First-principles data

## amorphous In-Ga mixed oxide with a molar In-to-Ga ratio of 1:1, O atom (bonded to 3 Ga; 2.64 Å from the defect) at an O vacancy holding one H (charge +1; as H on metal; the missing O was bonded to 1 In and 2 Ga; nearest metals Ga at 1.6 Å, In at 2.1 Å, Ga at 2.1 Å, In at 3.5 Å and Ga at 3.7 Å)
HSE06 on r²SCAN geometries results
remark: such values missed their lab check; a learned potential made the glass; the sign means little, as η is near 1
quadrupole coupling C_Q of ¹⁷O: -4.99 MHz

## fluorine-passivated Si(111) surface with one F per outermost Si atom, Zr atom (in Cl3Zr; bonded to 3 Cl, and to 2 F of the surface) of reacted ZrCl4 (split into Cl3FZr (with F from the slab, on F) and Cl (on Si)), coverage = 0.87/nm2
r²SCAN ΔSCF on r²SCAN+rVV10 geometries results
remark: not checked against measurements; an idealized termination; other products may be lower; less sure for a transition metal in a compound
initial-state part of the Zr 3d5/2 shift (relative to Zr bonded to 4 Cl in gaseous ZrCl4): 0.45 eV

## the reaction SiH2Cl2* → SiH2Cl* + Cl* on Ru/Si-terminated CsCl-type RuSi(110) precovered with 7.2 Cl per nm², 0.97 nm² cell
RPBE//rev-vdW-DF2 results
remark: the layer rearranges into a higher form than its reference, and a lower one may exist; the saddle has no imaginary mode on a rigid slab; the surface itself rearranges; the saddle is mainly another motion than the bond's breaking; the reactant is unbound in this method, so this means little
activation barrier from the adsorbed reactant: 0.82 eV

## amorphous In-Ga-Zn-O (In:Ga:Zn = 3:2:1), Ga atom (bonded to 4 O; 2.43 Å from the defect) at interstitial H (charge +1; as a hydroxyl; nearest metals Ga at 2.2 Å, Ga at 2.4 Å, Zn at 2.5 Å, In at 3.0 Å and In at 3.0 Å)
r2SCAN results
remark: such values missed their lab check; a learned potential made the glass
quadrupole coupling C_Q of ⁷¹Ga: 14.1 MHz
field-gradient asymmetry η: 0.48